Simulation summary

C2SiN4 in Cc, +0.75% shear strain between [010] and [001] by MACE-MPA-0 (machine-learned potential) -> ΔE vs. the undeformed cell 0.127 meV atom⁻¹, shear stress τ 0.702 GPa
BN, freestanding sheet, -1.5% biaxial strain in its plane by DFT-PBEsol -> ionisation energy 5.83 eV
WMoS3Se in P3m1 by PBE+D3(BJ) -> average volume per atom 17.9 A^3/atom
Nb2Se5 in I4/mmm by SevenNet-l3i5 (machine-learned potential) -> elastic stiffness c11 52.97 GPa, elastic stiffness c12 55.30 GPa, elastic stiffness c13 31.54 GPa, elastic stiffness c33 44.50 GPa, elastic stiffness c44 5.89 GPa
TiCo6Ge6 in P6/mmm, +2% biaxial strain in the (11-20) plane by DFT-PBE -> average volume per atom 13.5 A^3/atom
Zr2NbV2Re in C2/m, +3% biaxial strain in the (010) plane, other dimensions held by optB86b-vdW -> DOS within ~0.2 eV of EF 1.228 states/eV per atom
cubic perovskite RbGeBr3 by DFT-PBEsol -> formation energy per atom -1.21 eV per atom
KSrWNbO6 in F-43m, on the lattice of KCaWNbO6 by DFT-r2SCAN -> DOS within ~0.2 eV of EF 0.231 states/eV per atom
In3GaN3Sb in Pmm2 by DFT-PBEsol -> formation energy per atom 0.06 eV per atom
Mo2Ru2CAs3 in P3m1 by PET-MAD-S 1.6 (machine-learned potential) -> average volume per atom 14.0 A^3/atom
orthorhombic tridymite (SiO2) in C2221, +2% uniaxial strain along [010], other dimensions held by DFT (LDA) (remark: doubtful) -> harmonic average of the effective mass of holes over crystal directions 2.362 m₀
In2GaSeS3 in P3m1 by r2SCAN+D3(BJ) -> average volume per atom 24.7 A^3/atom
RuCo3Si4 in R3, +3% biaxial strain in the (10-10) plane by DFT-PBE -> magnetic moment 0.12 μB/atom
alpha-Na2MoO4, +2% biaxial strain in the (001) plane by DFT (LDA) -> calculated band-gap energy 4.33 eV; vs experimental value: unstrained Na2MoO4 (Fd-3m): optical gap 4.57 eV (absorption edge from [F(R)hv]^2 plot, UV-Vis diffuse reflectance)
Pb2ZrSnO6 in P4mm by DFT (LDA) -> me* 0.34 m₀
CoPtCu in P3m1 by DFT-r2SCAN -> DOS within ~0.2 eV of EF 0.799 states/eV per atom, mean Fermi speed 4.102 10⁵ m/s, spin polarization near the Fermi level -58.71 %, largest single-site spin moment (m_max) 2.166 μ_B
ordered Hf0.75Zr0.25S2 in P2/m by PBE+D3(BJ) (remark: doubtful) -> me* 0.55 m₀
K2CrO3 in Cmce by PBE+U -> average volume per atom 18.0 A^3/atom
InGaAlP3 in Cm, at 2 GPa by PBEsol+D3(BJ) -> harmonic average of the effective mass of holes over crystal directions 0.269 m₀
SnSi3C4 in P3m1, +3% biaxial strain in the (0001) plane, other dimensions held by DFT-PBEsol -> ΔE vs. the undeformed cell 30.47 meV atom⁻¹, mean biaxial stress (tension positive) 13.14 GPa
BaSrZrTiO6 in P4/nmm by rigid-ion Morse (force field) -> Voigt–Reuss–Hill shear modulus 89.52 GPa, Hill Young's modulus EH 228.6 GPa, highest zone-center phonon frequency of the computed cell 896.8 cm⁻¹, ΔE vs. F-43m order -3.454 meV atom⁻¹, Poisson's ratio from the Hill-averaged bulk and shear moduli 0.277, speed of sound (longitudinal, polycrystalline) 7.142 km/s
CuV2N2O10 in P21/c by PBE+U -> largest single-site spin moment (m_max) 0.990 μ_B
Pt2Pd2GeSi3 in Pm, +1% biaxial strain in the (001) plane by DFT-PBE -> DOS within ~0.2 eV of EF 0.248 states/eV per atom, ΔE vs. the undeformed cell 2.034 meV atom⁻¹, mean biaxial stress (tension positive) 2.091 GPa
ZnWO4 in F-43m, on the lattice of ZnTeO4 by HSE06@PBE -> calculated smallest valence-to-conduction band gap at the same k-point 6.660 eV